First-principles data

Calculations on dual cation-doped m-Hf0.5Zr0.5O2 (P21/c) with La on 3.12% and Ga on 3.12% of cation sites and charge-compensating vacancies on 1.56% of O sites (zero external stress, random alloy modelled by one Hf15Zr15LaGaO63 SQS) with r2SCAN+rVV10 yield a mean Bader charge of La of 2.13 e, a mean Bader charge of Hf of 2.72 e, a mean Bader charge of Zr of 2.68 e, a mean Bader charge of Ga of 2.02 e and a mean Bader charge of O of -1.35 e.
With r2SCAN+rVV10, we obtain for the P21/c monoclinic phase of HfO2 with La dopants at 6.25% of cation sites and charge-neutralizing O vacancies at 1.56% of sites (ε_xx = ε_yy = -3% referred to the polar phase's (111) plane, this phase's own lowest-energy orientation, one SQS realization, Hf30La2O63) a mean Bader charge of La of 2.13 e, a mean Bader charge of Hf of 2.71 e and a mean Bader charge of O of -1.36 e.